First-principles data

SCAN predicts that Mg4Au4AlGa3 in P-43m has a density of states within about 0.4 eV of the Fermi energy of 0.368 states/eV per atom. HSE predicts that SrZnAg in P6̄m2 has a computed Eg of 0.00 eV.